Q: What does r2SCAN with half a core hole give for an O atom (neighbours Zn at 1.88 Å (which has 3 O), Zn at 2.00 Å (4 O), Zn at 2.03 Å (4 O), Zn at 2.06 Å (5 O)) in amorphous InGaZnO4 of low density (5.24 g/cm³) (defect-free, quenched sample 5, 1 eV broadening, energy scale calibrated to ZnO's measured peak) (remark: such values missed their lab check; a learned potential made the glass)?
A: The photon energy at which the O K-edge absorption cross section first reaches 0.25 Mb is 531.61 eV, the centroid energy of the O K-edge absorption spectrum between 528 and 548 eV is 538.79 eV, the location of the 1st of 4 maxima in the O K-edge absorption cross-section is 534.9 eV, the energy position of oxygen K-edge XANES peak 2 of 4 is 537.4 eV, the E_peak (O K-edge absorption, peak 3 of 4) is 539.2 eV and the O K-edge NEXAFS peak position (4th of 4) is 543.8 eV.

Q: What does r2SCAN with a full core hole give for the mean spectrum of 8 random O atoms in amorphous InGaO_x (In/Ga = 1/2) (sample 2, generated by quenching, no defect introduced, smeared by 1 eV, energy axis anchored to the peak position measured for ZnO) (remark: such values missed their lab check; a learned potential made the glass)?
A: The photon energy at which the O K-edge absorption cross section first reaches 0.25 Mb is 531.96 eV, the centroid energy of the O K-edge absorption spectrum between 528 and 548 eV is 538.77 eV and the X-ray energy at which the O K-edge absorption has its only peak is 534.7 eV.

Q: What does r2SCAN with half a core hole give for an O atom (neighbours Ga at 1.92 Å (which has 5 O), In at 2.04 Å (5 O), In at 2.13 Å (5 O)) in amorphous InGaO_x (In/Ga = 2/1) (sample 3, generated by quenching, no defect introduced, smeared by 1 eV, energy axis anchored to the peak position measured for ZnO) (remark: such values missed their lab check; a learned potential made the glass)?
A: The photon energy at which the O K-edge absorption cross section first reaches 0.25 Mb is 531.18 eV, the centroid energy of the O K-edge absorption spectrum between 528 and 548 eV is 539.21 eV, the location of the 1st of 5 maxima in the O K-edge absorption cross-section is 534.8 eV, the energy position of oxygen K-edge XANES peak 2 of 5 is 537.3 eV, the E_peak (O K-edge absorption, peak 3 of 5) is 539.4 eV and the O K-edge NEXAFS peak position (4th of 5) is 541.4 eV.

Task: estimate the r2SCAN with a full core hole result for a random O atom in amorphous In-Zn oxide (In:Zn = 1:1) (defect-free) (remark: such values missed their lab check; a learned potential made the glass).
Answer: O K-edge absorption onset averaged over the 13 sites bonded to 3 In and 1 Zn (0.25 Mb threshold, 1 eV broadening, calibrated to the measured ZnO peak) 531.57 eV, O K-edge XAS onset energy averaged over the 6 sites coordinated by 4 In (at a cross section of 0.25 Mb, broadened by 1 eV, aligned to the experimental ZnO peak) 531.35 eV, O K-edge absorption onset averaged over the 8 sites bonded to 1 In and 3 Zn (0.25 Mb threshold, 1 eV broadening, calibrated to the measured ZnO peak) 532.03 eV, centre of gravity of the oxygen K-edge absorption spectrum over 528–548 eV, with 1 eV broadening and calibration to the measured peak of ZnO, averaged across 56 sites 538.30 eV, min E_centroid across 56 sites for O K-edge XAS (528–548 eV, 1 eV broadening, calibrated on the measured ZnO peak) 537.48 eV and highest O K-edge XAS centroid among 56 sites (528–548 eV window, 1 eV broadening, aligned to the experimental peak of ZnO) 538.76 eV

Task: estimate the r2SCAN with half a core hole result for an O atom (neighbours Ga at 1.86 Å (which has 4 O), Ga at 1.87 Å (4 O), Ga at 1.90 Å (5 O)) in amorphous GaZnO_x (Ga/Zn = 2/1) (sample 6, generated by quenching, no defect introduced, smeared by 1 eV, energy axis anchored to the peak position measured for ZnO) (remark: such values missed their lab check; a learned potential made the glass).
Answer: photon energy at which the O K-edge absorption cross section first reaches 0.25 Mb 533.27 eV, centroid energy of the O K-edge absorption spectrum between 528 and 548 eV 539.27 eV, location of the 1st of 3 maxima in the O K-edge absorption cross-section 535.5 eV, energy position of oxygen K-edge XANES peak 2 of 3 537.7 eV and E_peak (O K-edge absorption, peak 3 of 3) 540.4 eV

Q: What does LAK with a full core hole on r2SCAN geometries give for an O atom (neighbours Ga at 1.89 Å (which has 4 O), Ga at 1.92 Å (4 O), Ga at 1.97 Å (6 O), Zn at 2.07 Å (6 O)) in amorphous GaZnO_x (Ga/Zn = 5/1) (sample 3, generated by quenching, no defect introduced, smeared by 1 eV, energy axis anchored to the peak position measured for ZnO) (remark: such values missed their lab check; a learned potential made the glass)?
A: The photon energy at which the O K-edge absorption cross section first reaches 0.25 Mb is 533.42 eV, the centroid energy of the O K-edge absorption spectrum between 528 and 548 eV is 539.08 eV, the location of the 1st of 3 maxima in the O K-edge absorption cross-section is 535.5 eV, the energy position of oxygen K-edge XANES peak 2 of 3 is 538.5 eV and the E_peak (O K-edge absorption, peak 3 of 3) is 542.8 eV.

Task: estimate the LAK with a full core hole on r2SCAN geometries result for an O atom (of a hydroxyl; neighbours Ga at 1.85 Å (which has 4 O), Zn at 1.97 Å (4 O); H at 0.984 Å; 0.98 Å from the defect) at interstitial H (charge +1; as a hydroxyl; nearest metals Ga at 2.4 Å, Zn at 2.5 Å, Ga at 2.6 Å, Zn at 3.1 Å and Zn at 3.1 Å) in amorphous GaZnO_x (Ga/Zn = 1/1) (broadening = 1 eV, energy calibrated to expt. ZnO peak) (remark: such values missed their lab check; a learned potential made the glass; includes a lasting rearrangement of the glass).
Answer: photon energy at which the O K-edge absorption cross section first reaches 0.25 Mb 533.81 eV, centroid energy of the O K-edge absorption spectrum between 528 and 548 eV 539.68 eV and X-ray energy at which the O K-edge absorption has its only peak 538.8 eV

Task: estimate the r2SCAN with a full core hole result for an O atom (neighbours In at 2.01 Å (which has 5 O), In at 2.08 Å (6 O); 3.85 Å from the defect) at an O vacancy (charge +2; the missing O was bonded to 2 In and 1 Ga; nearest metals Ga at 1.3 Å, In at 2.4 Å, In at 2.5 Å, Zn at 2.9 Å and In at 3.3 Å) in a-InGaZnO (In:Ga:Zn = 10:1:1) (broadening = 1 eV, energy calibrated to expt. ZnO peak) (remark: such values missed their lab check; a learned potential made the glass; includes a lasting rearrangement of the glass).
Answer: photon energy at which the O K-edge absorption cross section first reaches 0.25 Mb 530.18 eV, centroid energy of the O K-edge absorption spectrum between 528 and 548 eV 538.20 eV, location of the 1st of 4 maxima in the O K-edge absorption cross-section 532.8 eV, energy position of oxygen K-edge XANES peak 2 of 4 535.0 eV, E_peak (O K-edge absorption, peak 3 of 4) 541.5 eV and O K-edge NEXAFS peak position (4th of 4) 545.0 eV